Computed values

- scandium aluminum nitride Sc3AlN4 (R-3m, rhombohedral), (11-20)-oriented surface, 4.7 Å thick film: r²SCAN (remark: doubtful: it includes the strain energy of another functional's geometry) surface energy per unit area 3.17 J/m²
- Zr3Ge3N8 (R-3m, rhombohedral), neutral Vac_{Zr} center (6-fold site), 28-atom supercell: GGA-PBEsol (remark: doubtful: the moment doesn't fit the electron count, so bands are partly filled on this k-mesh) total magnetic moment per cell 3.814 μ_B, largest atomic spin magnetic moment 0.320 μ_B
- L21 AlFeCo2, (110)-oriented surface, 4.0 Å thick film: WC magnetic moment per atom 1.23 μB per atom
- CdCu2GeTe4 (C2, monoclinic), +0.75% biaxial strain in the (110) plane: r2SCAN+rVV10 calculated E_gap (HOMO-LUMO) 0.000 eV